monoclinic Cr5Te8 was studied in r2SCAN, where its bulk modulus equals 43 GPa.